Computed values

Calculations on orthorhombic Ga2VTa (space group Amm2) with hybrid DFT (HSE06) yield a volume of 15 Å^3/atom.